indium gallium zinc oxide (InGaZnO4) (space group R3m, rhombohedral), Re(Ga) defect, 1 of 4 replaced by PBEsol → net spin moment of the cell 3.906 μB
HfAgYS4 (space group Imma, orthorhombic), neutral V(Y) defect, supercell of 28 atoms by PBEsol (remark: doubtful) → net spin moment of the cell 0.274 μB, largest spin moment on one atom 0.034 μB
strontium pyrotantalate (Sr2Ta2O7) (space group C2/m, monoclinic), Cl(O) defect (3-fold site), 1 of 21 replaced by vdW-DF-cx → net spin moment of the cell 1 μB
thortveitite-type scandium digermanate, Cr(Ge) defect, 1 of 6 replaced by r²SCAN+rVV10 → net spin moment of the cell 2 μB, largest spin moment on one atom 1.624 μB